With RPBE, we obtain for a 6-atom Al cluster on Co(0001) (lowest flat-lying form) a minimum Al-Al interatomic distance in the cluster of 2.69 Å, a minimum distance to surface Co atoms of 2.39 Å, a cluster net charge from Bader analysis of 3.93 e, a total Hirshfeld spin moment of the cluster of 0.6 μB and a metal–support adhesion energy of the whole cluster, with the free cluster held in its adsorbed shape (positive if bound) of 11.38 eV.

With B2GP-PLYP-D3(BJ)//ωB97X-D3(BJ), we obtain for the gas-phase dissociative ionization e⁻ + MoOCl3 → MoOCl2 + Cl⁺ + 2 e⁻ (remark: not checked against measurements) a thermodynamic threshold (T = 0 K) of 16.33 eV.

Calculations on gaseous Bi(OEt)3 with PBE0-D3(BJ) yield a dipole moment of 1.07 D, a HOMO level of -7.34 eV, a calculated ε_LUMO − ε_HOMO of 6.52 eV, a zero-point energy (ZPE) of 550.2 kJ mol⁻¹, a standard molar entropy at 298 K of 525 J/(mol K) and a wavenumber of the strongest IR-active mode in the harmonic approximation of 1088 cm-1.

Calculations on the gas-phase dissociation AlCl(OEt)⁻ → Al(OEt) + Cl⁻ with ωB97M-V//ωB97X-D3(BJ) (remark: not checked against measurements) yield a dissociation energy at 0 K of 1.31 eV.

With r²SCAN+rVV10//rev-vdW-DF2, we obtain for the elementary step CH3NC(CH3)NCH* + * → CH3NC(CH3)NC* + H* on Ni(111) (remark: the same calculation in rev-vdW-DF2 missed its lab check) an energy barrier for the surface reaction from the adsorbed initial state of 0.64 eV.

Calculations on an O atom (bonded to 2 In and 1 Ga at 1.85 to 2.19 Å) in amorphous In-Ga-Zn-O (In:Ga:Zn = 2:2:1) (defect-free, melt-quenched sample 2) with LAK on r²SCAN geometries (remark: such values missed their lab check; a learned potential made the glass) yield a C_Q(¹⁷O) of 2.90 MHz.

With HSE06-D3(BJ)//r²SCAN+rVV10, we obtain for the reaction Zn* + 2 F* + Sn(acac)2(g) → Zn vacancy + ZnF(acac)(g) + SnF(acac)(g) at a top Zn atom (originally bonded to 5 F) on ZnF2 (110) (1.65 nm² supercell) (remark: r2SCAN+rVV10 missed its lab check on which materials etch) an overall reaction energy per atom removed of 2.80 eV.

Calculations on antipolar orthorhombic (Pbca) ZrO2 with In on 6.25% of the cation sites and Ta on 6.25% of the cation sites (stress-free, one quasi-random Zr28In2Ta2O64 cell) with r²SCAN (remark: not checked against measurements) yield a shortest cell edge in the pseudocubic setting of 5.038 Å, an intermediate pseudocubic lattice parameter of 5.094 Å and a longest pseudocubic lattice parameter of 5.262 Å.

With r²SCAN with HSE06 band edges, we obtain for carbon-site tin in 4H-SiC (2b site, 4-fold coordinated by Si, average neighbour distance 1.88 Å, at the chemical potentials giving the lowest formation energy, μ_Sn = 0 eV and μ_C = -0.59 eV referenced to the elements) (remark: not converged with the cell's size; an unsure finite-size correction; not checked against measurements) a defect formation energy at the valence band maximum (q = +3) of 5.95 eV.

With r²SCAN+rVV10, we obtain for the reaction H(g) + Cl* → HCl(g) (abstraction by a radical) at a surface Si atom that is rebonded to a step on Cl-passivated Si(001)-(2×1) with rebonded SB step edges (4.73 nm² supercell) a zero-point correction to E_a from the adsorbed state of 0.00 eV, a zero-point vibrational contribution to the energy of the activated complex, relative to the separated reactants of 0.02 eV, a ΔZPE_ads before reaction of 0.02 eV and a difference in zero-point energy between the separated products and the separated reactants (products minus reactants) of 0.14 eV.

Calculations on Ge (space group Fd-3m) (constant hydrostatic P = −2 GPa, tension ∥ [100], other σ_ij relaxed, σ and ε referenced to the state under P alone) with r²SCAN (remark: not checked against measurements) yield an ideal tensile strength (first maximum of the true stress) of 16.4 GPa and a nominal tensile strain at the stress maximum of 27.5 %.

With RPBE, we obtain for Cu diffusing along the (11-21)[1-100] STGB of hcp Ru (remark: the same calculation in r2SCAN missed its lab check) a vacancy-mediated migration barrier of substitutional Cu on Ru sites along [1-100], as an Cu–vacancy pair of 1.27 eV and a vacancy-mediated migration barrier of substitutional Cu on Ru sites along [11-2-6], as an Cu–vacancy pair of 1.27 eV.

Calculations on non-polar orthorhombic HfO2 (space group Pbcn) doped with 6.25 cat.% Si (polar-phase (111) in-plane lattice, ε_∥ = +1%, this phase in its lowest-energy epitaxial orientation, single quasirandom Hf30Si2O64 supercell) with r²SCAN+rVV10 (remark: not checked against measurements) yield an energy relative to the polar o-phase (Pca2_1) film of 22.8 meV per formula unit.

With optB88-vdW//rev-vdW-DF2, we obtain for SiCl3CH3* ⟶ SiCl2CH3* + Cl* at the Si-terminated (011) facet of IrSi (lattice constants b < a < c) (remark: not checked against measurements) a reaction energy for separately adsorbed reactants and products of -1.42 eV.

With r²SCAN, we obtain for an In atom (bonded to 6 O; to 5 O without the defect; 3.42 Å from the defect) at an O vacancy (charge 0; the missing O was bonded to 3 In and 1 Ga; nearest metals Ga at 1.5 Å, In at 1.8 Å, In at 2.4 Å, In at 3.3 Å and Ga at 3.3 Å) in amorphous InGaO_x (In/Ga = 3/1) (remark: not checked against measurements; a learned potential made the glass; with the core hole its sign may differ) an initial-state indium 1s core-electron binding energy minus its mean value in the film without defects of -0.16 eV and an initial-state In 1s core-level binding energy shift relative to the same atom in the defect-free structure of -0.12 eV.

With PBEsol + Landauer transport, we obtain for the bcc Mo(110) / Zr-terminated CrB-type ZrSi(010) junction (stacking listed from the bottom, 12:6 coincidence supercell, up to 1.7% strain, close-packed rows aligned) (remark: the same calculation in r2SCAN missed its lab check on sharp joins of pure metals; an idealized interface) a specific resistance of 3.84 fΩ m², an average probability that an electron coming from the lower Mo is reflected of 85.7 %, an average electron reflection probability on incidence from the upper ZrSi of 44.4 % and a Landauer conductance per unit cross-sectional area of 0.1693 ×10¹⁵ S/m².

With PBEsol + spin-orbit coupling + Landauer transport, we obtain for the Σ59 (553)[1-10] symmetric tilt grain boundary in CsCl-type IrAl (remark: the same calculation in r2SCAN missed its lab check on pure metals' clean boundaries; may not be converged) a specific resistance of 10.3 fΩ m², a ⟨R⟩, average electron reflection probability of 75.9 % and a Landauer conductance per unit cross-sectional area of 0.07389 ×10¹⁵ S/m².

Calculations on (cyclopentadienyl)tris(dimethylamido)zirconium adsorbed on amorphous Si3N4 with 4.3 NH2 and 4.3 NH per nm² (1.16 nm² cell) with optB88-vdW//r²SCAN+rVV10 (remark: not checked against measurements; one patch of a glass that a learned potential made; the slab has a lower form) yield an adsorption energy for molecular (undissociated) adsorption, negative if favourable of -1.30 eV.

With RPBE//rev-vdW-DF2, we obtain for the reaction Mo(N(CH3)2)4* → Mo(CH3NCH2)(N(CH3)2)3* + H* on Mo(111) an energy barrier for the surface reaction from the adsorbed initial state of 0.28 eV and an E_TS − E(gas-phase reactant) of -0.13 eV.

With rev-vdW-DF2, we obtain for the CH3C* → CH3* + C* reaction on aluminum-terminated θ-CuAl2(001) a C–C distance at the transition state (breaking bond) of 2.28 Å, a rigid-slab imaginary frequency at the first-order saddle point, given as a positive number of 379 cm-1, a net charge on the adsorbate at the saddle point (Bader partitioning) of -2.42 e and a zero-point energy correction to the forward activation energy of -0.11 eV.

With r²SCAN-D4//ωB97X-D3(BJ), we obtain for gaseous Mo(PMe3)2⁻ (sextet, anion of: bis(trimethylphosphine)molybdenum) (remark: the doublet is spin-contaminated, so the true gap may differ much; a ground state's spin is unsure; more diffuse functions might bind the anion more; the ion is at best metastable) a spin-state splitting E_doublet − E_sextet (electronic energies) of 0.34 eV.

Calculations on the dissociative attachment of a free electron to IrS2 (gas phase, products IrS⁻ and S) with CCSD(T)//ωB97X-D3(BJ) (remark: not checked against measurements; some of this molecule's thresholds have a large triples correction) yield a thermodynamic threshold (T = 0 K) of 2.01 eV.

Calculations on W on V's site in VN (space group P-6m2) with r²SCAN (remark: not checked against measurements) yield a heat of solution of tungsten (references: bulk W and bulk V) of 1.34 eV.

Calculations on gaseous W(CO)4(N2)⁻ (doublet, anion of: tetracarbonyl(dinitrogen)tungsten) with ωB97X-D3(BJ) yield a W partial atomic charge (Hirshfeld) of -0.05 e, a min. signed Hirshfeld charge on one CO ligand of -0.24 e, a Hirshfeld charge of the most positive CO ligand of -0.20 e, a Hirshfeld charge on the dinitrogen ligand of -0.09 e, a W Hirshfeld spin population of 0.39 and a lowest CO ligand spin population (Hirshfeld) of -0.06.